Task: estimate the r2SCAN on r2SCAN+rVV10 geometries result for a surface Mo atom (bonded to 10 Mo, and to 2 N of the adsorbate; level with the adsorbate-free surface's top heavy atom; one of 2 alike) beside reacted N2O (split into N2 (on Mo) and O (on Mo)) on bare (110)-oriented molybdenum surface (adsorbed at an areal density of 0.89/nm²) (remark: other products may be lower).
Answer: Bader charge of Mo (ground state) 0.34 e and Bader charge of Mo (with the core hole, counting its charge) -0.09 e